First-principles data

Formula & Case & Method & Remark & Result \\
\hline
bare rutile SnO2(110) & ordered monolayer of the carboxylic acid C12H22O2 (R-COOH → RCOO* + H*, R = undec-10-enyl, H* on a surface anion), 2.33 molecules per nm², 1 per cell & rev-vdW-DF2 & sensitive to the slab's thickness & number of gauche defects in the chains 0 per cell; mean count of surface attachment bonds 2 per molecule; mean O_ads–Sn_surf bond length 2.17 angstrom \\
bare rutile TiO2(110) & ordered monolayer of the carboxylic acid C12H24O2 (R-COOH → RCOO* + H*, R = undecyl, H* on a surface anion), coverage 2.61 molecules nm⁻², 1 per surface cell & rev-vdW-DF2 & sensitive to the slab's thickness & number of gauche defects in the chains 0 per cell; mean count of surface attachment bonds 2 per molecule; mean O_ads–Ti_surf bond length 2.08 angstrom \\